With transition-state theory on ωB97M-V//r²SCAN+rVV10, we obtain for the etch step (*O)2SiF2 + HCl(g) → (*O)SiClF2 + *OH (HCl breaking the Si-O back bond; once the site has reacted with 1 HF) on a-SiO$_2$ surface, OH coverage 4.1 nm⁻² (at a site where one Si atom starts bonded to F at 1.57, F at 1.57, O at 1.61, O at 1.61 Å, 1.45 nm² cell) (remark: r2SCAN+rVV10 missed its lab check on barriers; one patch of a glass that a learned potential made; one site of one small amorphous model; the surface is metastable, as it has a lower form) a log10 of the rate per vacant site in s⁻¹ for barrier crossing from the gas phase, 1 Torr and 25 °C of -16.3, a log10 of the rate per vacant site in s⁻¹ for barrier crossing from the gas phase, 1 Torr and 250 °C of -8.6, a log10 of the rate per vacant site in s⁻¹ for barrier crossing from the gas phase, 1 Torr and 600 °C of -4.4, a base-10 logarithm of the forward rate constant in s⁻¹ at 25 °C, with the adsorbed state as the initial state of -12.5, a base-10 logarithm of the forward rate constant in s⁻¹ at 250 °C, with the adsorbed state as the initial state of -2.1 and a base-10 logarithm of the forward rate constant in s⁻¹ at 600 °C, with the adsorbed state as the initial state of 3.4.
Calculations on the etch step (*Si)3Si• + NF3(g) → (*Si)3SiF + NF2(g) (the dangling bond taking F from NF3) on H-covered Si(111) with one adatom bound to each topmost Si (1.15 nm² cell) with transition-state theory on HSE06-D3(BJ)//r²SCAN+rVV10 (remark: this method missed its lab check on barriers; semilocal DFT tends to lower or remove radicals' barriers) yield a base-10 logarithm of the reaction rate in s⁻¹ per unoccupied site, starting from the gaseous reactant at 1 Torr and 25 °C of -0.5, a base-10 logarithm of the reaction rate in s⁻¹ per unoccupied site, starting from the gaseous reactant at 1 Torr and 250 °C of 1.0, a base-10 logarithm of the reaction rate in s⁻¹ per unoccupied site, starting from the gaseous reactant at 1 Torr and 600 °C of 2.1 and a log10 of the forward rate constant (s⁻¹) at 25 °C, starting from the adsorbed reactant of 8.3.